monoclinic RbMgPuTe3 (P21/m)
functional: r²SCAN+rVV10
Pu spin moment magnitude (with SOC): 4.76 μ_B

orthorhombic Ni7Pt5 (Pmmm)
functional: DFT (r2SCAN)
Ni spin moment magnitude (with SOC): 0.95 μ_B
Pt spin moment magnitude (with SOC): 0.35 μ_B
total spin moment (SOC included): 7.89 μB per formula unit